At the RPBE level, the hexagonal BiNi$_{2}$Te$_{2}$(0001) surface in P6$_{3}$/mmc shows a COOH adsorption energy (RPBE) of 0.66 eV, a HCOO adsorption energy (RPBE) of 0.59 eV and an E$_{ads}$(COOH) − E$_{ads}$(HCOO) (RPBE) of 0.074 eV. According to DFT (r2SCAN), rhombohedral Ba$_{2}$SrTeO$_{6}$ in R$\bar{3}$ has an electron self-trapping energy of 0.79 eV, a depth of the electron polaron state below the conduction band minimum of 2.34 eV and an electron self-trapping energy at a metal or metalloid site of 0.79 eV. At the hybrid DFT (HSE06) level, Ruddlesden-Popper Sr$_{3}$Cr$_{2}$O$_{7}$ in I4/mmm shows a maximum local moment m$_{max}$ of 1.63 μ_B and a μ_0M_s of 0.00 T. At the r2SCAN+rVV10 level, Ga2Al4O9 in P-3c1 shows an elastic shear modulus of 142 GPa and a Young's modulus (Y) of 359 GPa. According to DFT (r2SCAN), orthorhombic V$_{2}$Sb in Pmmn (spin polarisation off) has a formation enthalpy of -0.13 eV atom⁻¹. According to DFT (r2SCAN), tetragonal HoZrPt$_{6}$ in P4/mmm has a ρ$_{calc}$ of 17.86 g cm⁻³, a decomposition energy ΔE$_{d}$ (compound minus competing phases) of -10 meV/atom and a DOS at the Fermi level of 0.39 per eV per atom. According to DFT (r2SCAN), Ruddlesden-Popper Sr$_{4}$Fe$_{3}$O$_{10}$ has a formation enthalpy of -2.39 eV atom⁻¹. According to DFT (r2SCAN), MgZrAu4 in C2/m has a formation enthalpy of -0.59 eV atom⁻¹. At the DFT (r2SCAN) level, orthorhombic Cu$_{48}$Sn$_{15}$Sb in Fmm2 shows a total magnetic moment per atom of 0.00 μ_B/atom. At the DFT (r2SCAN) level, orthorhombic ScZr$_{7}$ in Immm shows a total magnetic moment per atom of 0.00 μ_B/atom. At the r2SCAN+rVV10 level, monoclinic C$_{6}$H$_{4}$B$_{2}$N$_{2}$SeCl$_{6}$ in C2/c shows an incompressibility of 13 GPa. At the r2SCAN+U+rVV10 level, monoclinic CuMg$_{9}$O$_{10}$ in C2/m shows a formation enthalpy of -2.81 eV atom⁻¹. At the DFT (r2SCAN) level, Hf5Si3N in P63/mcm shows an incompressibility of 173 GPa. According to revTPSS, monoclinic CrP$_{2}$ in C2/m has a formation enthalpy of -0.50 eV atom⁻¹. At the DFT (r2SCAN) level, the (013) surface of Pd4Au in Immm shows a workfunction of 5.04 eV. According to DFT (r2SCAN), tetragonal ScNbNi$_{2}$Sn$_{2}$ in I$\bar{4}$2d has a ρ$_{calc}$ of 7.49 g cm⁻³, a decomposition energy ΔE$_{d}$ (compound minus competing phases) of -117 meV/atom and a cohesive energy of the solid of 4.97 eV atom⁻¹. According to band alignment (HSE06, as a correction to r2SCAN), the monoclinic ZrSnO$_{4}$(111) surface in P2/c (against: InP) (remark: about 0.4 eV more on a face of like energy) has a HSE06 conduction band offset relative to InP of 0.99 eV and a lower of the electron and hole barriers from InP (HSE06, most stable facet) of 0.99 eV. At the DFT (r2SCAN) level, interstitial Cl in Pt2Te in P63/mmc shows a lattice volume expansion due to a single chlorine interstitial of 29.6 Å^3 and a change in total magnetic moment of the cell on adding one Cl atom of 0.00 μ_B. According to DFT (PBEsol), trigonal ErAl$_{2}$Si$_{2}$ in P$\bar{3}$m1 has a formation enthalpy of -0.38 eV atom⁻¹. According to DFT (r2SCAN), monoclinic Ga$_{2}$Al$_{2}$SiO$_{8}$ in C2/m has a total magnetic moment per atom of 0.00 μ_B/atom. At the DFT (r2SCAN) level, Mg2ZnSe2S in Cmc21 shows an ε$_{elec}$ from r2SCAN of 4.63. At the r2SCANh level, tetragonal TlPrTe$_{4}$ in P4/nbm (remark: 4f moments left out) shows a total magnetic moment per atom of 0.00 μ_B/atom. According to DFT (r2SCAN), a neutral O vacancy in MgNiSnO4 in Imma has a vacancy-induced change in total magnetic moment of 0.00 μ_B. At the PBE0 level, trigonal KLiPbF$_{6}$ in P$\bar{3}$1c shows a mean atomic volume of 16.7 Å³/atom.